First-principles data

Calculations on the aqueous oxidation of the Si-Sb bond of SiH2(OH)-SbH2 (a cluster model of antimony-doped silicon) by peracetic acid (3 further explicit waters, etchant at 1 mol/L, multistep oxidation) with ωB97M-V/C-PCM//B3LYP-D4 (remark: this method missed its lab check; the change with temperature is unreliable) yield a log10 of the pseudo-first-order Eyring rate constant per bond in s⁻¹ at 80 °C and 1 mol/L etchant of -2.7. Calculations on a pair made of a lanthanum atom occupying a hafnium lattice site and a silicon atom occupying a hafnium lattice site in monoclinic HfO2 (charge 0, spin 1/2, about C1 symmetry, nucleus: O with 3 Hf at 2.05 to 2.12 Å, 2.68 Å from the atom with the most spin) with DFT-HSE06 (remark: a lower, rearranged state exists) yield a ¹⁷O A-tensor eigenvalue of smallest magnitude of -1.42 MHz, a ¹⁷O HFC principal value Aii (second largest in magnitude) of -1.55 MHz, a ¹⁷O principal hyperfine coupling constant (largest in magnitude) of -12.0 MHz and a core contribution to the ¹⁷O Fermi contact term of 2.73 MHz. Calculations on a regular O atom near the interface of SiO2 on Si0.75Ge0.25(001) strained to Si (0.2 Å into the Si0.75Ge0.25 from interface 2, total charge +1, reaction: H in a bond of the channel → H on the interface's O) with DFT-r2SCAN (remark: one path at one site in one model; more than one step, with one saddle converged; not checked against measurements) yield an activation barrier in the forward direction of 1.62 eV and an activation energy of the reverse reaction of 1.54 eV. With harmonic transition-state theory on RPBE//rev-vdW-DF2, we obtain for H2* → 2 H* on acac-precovered Mo(321) (2.4 acac/nm²) (1.67 nm² cell, acac: acetylacetonate) a log10 of the reverse rate constant in s⁻¹ at 300 °C, per site at unit coverages of 3.9 and a log10 of the reactive uptake coefficient at 300 °C, excluding site blocking by the layer of -0.8. With DFT (LDA), we obtain for a parallel bilayer of CdI2-type PbBr2 in AbC CaB stacking (stacking notation starts at the bottom, capitals mark anions) (remark: not checked against measurements) an E − E(AbC AbC) of 68.25 meV per unit cell and an interlayer distance between facing atomic planes of 3.642 Å. With HISS, we obtain for a pair made of an oxygen atom occupying a nitrogen lattice site and an interstitial hydrogen atom in GaN (overall spin moment 0 μB when the defect charge is +2, 1 μB when it is +1, metastable arrangement when it is +2) (remark: one charge is never the lowest (negative U); the pair isn't bound at some charges; this method missed its lab check) a (+1/+2) level relative to the valence band maximum of 3.38 eV and a (+1/+2) level's depth below the conduction band minimum of 0.68 eV. With DFT (LDA), we obtain for NaCl-type MgO supercell (16 f.u.) with 2 Y substituting for Mg and 1 Mg vacancy (stress-free C2 cell, most stable ordering found, pseudocubic frame with a ≤ b ≤ c) (remark: not checked against measurements) a lattice constant a of 4.242 Å, a b-axis length of 4.276 Å, a cell parameter along the c axis of 4.276 Å, a volume per f.u. of 19.39 Å3 and a largest cell-angle deviation Δθ_max from 90° of 0.5 °. Calculations on an O atom (neighbours Ga at 1.89 Å (which has 4 O), Zn at 1.92 Å (4 O), Zn at 2.04 Å (4 O); 3.27 Å from the defect) at interstitial H (charge -1; as H on metal; nearest metals In at 1.8 Å, In at 1.9 Å, Zn at 2.7 Å, Zn at 3.4 Å and In at 3.4 Å) in amorphous In-Ga-Zn oxide (In:Ga:Zn = 5:1:3) with HSE06 on r2SCAN geometries (remark: such values missed their lab check; a learned potential made the glass; usually not the lowest form at this charge; includes a lasting rearrangement of the glass) yield an oxygen-17 quadrupolar coupling C_Q of 4.26 MHz and a quadrupolar asymmetry parameter ηQ of 0.48. With BEEF-vdW on rescaled rev-vdW-DF2 geometries, we obtain for Rh in place of one Co atom 3.8 Å below the Co/Si-terminated CoSi2(110) surface (remark: the same calculation in rev-vdW-DF2 missed its lab check on pure metals) an E_f(Rh_Co) vs. solid Rh and FM bulk Co of 0.04 eV. Calculations on Y replacing Al at a mixed edge–screw threading dislocation with an a+c Burgers vector in AlN (space group P6_3mc) (slip vector 1/3⟨11-23⟩, slip plane (1-100), line sense [0001], minimum-energy core found, single defect in a cell 10.0 Å long along the line) with DFT-r2SCAN yield an Y nearest-neighbour distance at the dislocation core (q = 0) of 2.23 Å, a Loewdin partial charge of the yttrium atom at the dislocation core, for overall defect charge 0 of 1.16 e, a separation between the most favourable binding site and the centre of the dislocation core in charge state 0 of 3.7 Å and an excess Voronoi cell volume in the defect-free core at its preferred segregation site (charge state 0) of 15.1 %. Calculations on the removal of one surface atom as SiF4(g) on reconstructed F/NH-containing amorphous Si3N4 with 1.7 nm⁻² of N each substituted by 3 F (1.16 nm² surface cell) with rev-vdW-DF2//r2SCAN+rVV10 (remark: not checked against measurements; a rebuilt layer, which a real surface needn't reach; an upper bound; one patch of a glass that a learned potential made) yield an E_removal (easiest site found, any ligands from the surface) of 2.73 eV. With B3LYP-D4/C-PCM, we obtain for Ga(OH)2(H2O)-PH2 (GaP cluster model), second intermediate of Ga-P bond oxidation by H2O2 in aqueous solution (no further explicit waters, etchant at 1 mol/L, multistep oxidation; at this point: with the bond whole and a new group other than water on the metal) a Ga–P_LG distance (LG: leaving group) of 2.426 Å. With ωB97M-V/SMD//B3LYP-D4, we obtain for the Si-O acid hydrolysis step in wet etching of Ga silicate with aqueous H3O⁺ (cluster model Si(OH)3-OGa(OH)2(H2O)) (1 M etchant, 3 more waters treated explicitly, associative channel) (remark: this method missed its lab check; includes the metal's uptake of water; the metal may hold too few waters; forms with a further bridge, which can be much lower, were left out) a relative Gibbs energy of the adduct INT2 (25 °C, separated reactants as zero) of 19.0 kJ/mol, a Gibbs free energy of TS3 (Si-O bond cleavage) relative to the separated reactants at 25 °C of 34.0 kJ/mol and a Gibbs energy ΔG of the post-reactive complex relative to the reactants at infinite separation (25 °C) of 1.9 kJ/mol. With DFT-r2SCAN, we obtain for the 18 O atoms (those within 4 Å of the defect) at an O vacancy holding two H (charge 0; as two H on metals; the missing O was bonded to 3 Ga; nearest metals Ga at 1.7 Å, Ga at 1.9 Å, Ga at 2.3 Å, Ga at 3.3 Å and Ga at 3.4 Å) in gallium zinc oxide (amorphous, 5 Ga per 1 Zn) (remark: not checked against measurements; a learned potential made the glass) an average initial-state O 1s BE shift vs. the same atoms in the defect-free cell of -0.06 eV. With r2SCAN ΔSCF, we obtain for a lead atom occupying a zinc lattice site in sphalerite (ZnS) (charge +2, atom: S with 3 Zn at 2.42 Å and 1 Pb at 2.52 Å, 2.5 Å from the defect) (remark: such values missed their lab check, which had only other elements) an initial-state term of ΔEB(S 2p) (defective minus perfect crystal) of 1.62 eV. With RPBE on rescaled r2SCAN geometries, we obtain for one Cl atom captured by the O monovacancy in IrO2 (space group P4_2/mnm) (Cl coordinated by 3 Ir and 5 O, vacancy formation energy included, Cl referenced to Cl2 gas and removed O to elemental O) (remark: not checked against measurements) an E_sol (no ZPE) of 3.01 eV and a ZPE-corrected solution energy (ZPE from r2SCAN) of 3.07 eV. Calculations on the gas-phase dissociative ionization e⁻ + PtCp2 → PtCp⁺ + Cp + 2 e⁻ with r2SCAN-D4//ωB97X-D3(BJ) (remark: not checked against measurements; a ground state's spin is unsure) yield a 0 K thermochemical threshold energy of 10.53 eV. With r2SCAN+rVV10, we obtain for a shorted capacitor of wurtzite Al0.67Sc0.33N (0001) between Mo(110) electrodes (8 cation planes thick, ordered alloy with zigzag chains of the rarer cation, bcc Mo strained to fit the film, abrupt single-domain model, with W in place of the metal of the electrode's first plane at its top interface, polarized away from the top interface, at the interface that the polarization points toward) (remark: not checked against measurements) a number of contacts from film Sc to electrode Mo, normalized by interface area of 16.9 per nm², a min. contact length (film Sc to electrode Mo) of 2.79 Å and a mean contact distance d(Sc_film–Mo_electrode) of 3.47 Å. With LAK on r2SCAN geometries, we obtain for a Zn atom (bonded to 4 O; 3.17 Å from the defect) at an O vacancy holding two H (charge 0; as two H on metals; the missing O was bonded to 1 In and 3 Zn; nearest metals Zn at 1.8 Å, In at 1.9 Å, Zn at 2.0 Å, Zn at 3.2 Å and Zn at 3.2 Å) in low-density amorphous structure of InGaZnO4 at 4.75 grams per cubic centimetre (remark: such values missed their lab check; a learned potential made the glass; includes a lasting rearrangement of the glass) a ⁶⁷Zn NQCC (C_Q) of -7.8 MHz. With r2SCAN-D4/SMD//B3LYP-D4, we obtain for water attack on cluster-modeled ZrO2 (Zr(OH)3-OZr(OH)3) with Zr-O bond rupture in aqueous solution (no additional explicit H2O molecules, 1 mol/L etchant, hydrolytic route) (remark: this method missed its lab check; the change with temperature is unreliable; the metal has fewer neighbors than in many solids, so may react far more easily than its film; the metal may hold too few waters; ωB97M-V's barriers on metals are below measured ones; forms with a further bridge, which can be much lower, were left out) a decadic logarithm of the Eyring–Polanyi rate per bond in s⁻¹ at 80 °C in neat water of 4.7 and a decadic logarithm of the Eyring–Polanyi rate per bond in s⁻¹ at 160 °C in neat water of 6.1. Calculations on Be on Ga's site next to Mg on Ga's site in beta-Ga2O3 (space group C2/m) (in its lowest form at each charge) with DFT-HSE06 (remark: the supercell may bias an open shell's anisotropy; not checked against measurements) yield a linear strain dependence of the formation energy under in-plane biaxial tension on (001), defect charge -1, Fermi level pinned at the valence band edge of -3 meV/% and a formation energy change per unit tensile strain under [100] uniaxial stress, q = -1, EF at the valence band maximum of -28 meV/%. Calculations on 4H-SiC (space group P6₃mc) with 1.56% of the C atoms replaced by Cd (7.6×10²⁰ cm⁻³) (ordered array of neutral impurities on hexagonal (h) sites, 4 nearest-neighbor Si, pure host's r2SCAN lattice, local symmetry 3m, spin-orbit coupling neglected) with TASK on r2SCAN geometries (remark: not checked against measurements) yield a ΔE_VBM (doped − undoped, lowest sublevel, maj. spin) of -0.113 eV, a spectral weight carried by the lowest level split from the top of the valence band, for majority spin of 87 %, an energy shift on doping of the second-lowest component of the split valence band maximum in the majority-spin channel of 1.935 eV and a spectral weight of the 2nd-lowest sublevel of the split VB edge for majority spin of 7 %. Calculations on an ordered monolayer of the carboxylic acid C19H38O2 (R-COOH → RCOO* + H*, R = octadecyl, H* on a surface anion) on bare rutile GeO2(110) with BEEF-vdW on rev-vdW-DF2 geometries (remark: this kind of calculation missed its lab check; sensitive to the slab's thickness) yield a SAM packing density with the lowest energy per adsorbate (2.8 vs 3.74 vs 4.2) of 3.74 molecules/nm². With HSE06 on r2SCAN geometries, we obtain for an O atom (of a hydroxyl; neighbours Zn at 1.99 Å (which has 4 O), In at 2.30 Å (6 O), In at 2.46 Å (6 O); H at 0.983 Å; 0.98 Å from the defect) at interstitial H (charge +1; as a hydroxyl; nearest metals Zn at 2.4 Å, Zn at 2.6 Å, In at 2.7 Å, In at 2.9 Å and In at 2.9 Å) in indium zinc oxide (amorphous, 2 In per 1 Zn) (remark: such values missed their lab check; a learned potential made the glass) an oxygen-17 quadrupolar coupling C_Q of -5.26 MHz and a quadrupolar asymmetry parameter ηQ of 0.45.